{"formula": "Al2As2InP", "sg": "#156", "xc": "DD-PBE0", "calculated band-gap energy [eV]": 1.47}
{"formula": "S5Ta2", "sg": "#65", "xc": "SevenNet-0 (machine-learned potential)", "remark": "doubtful: it relaxed to a cell whose proportions differ from the given one's by over 8%", "softest optical mode frequency at q = 0 (negative if unstable) [cm^-1]": -128.5}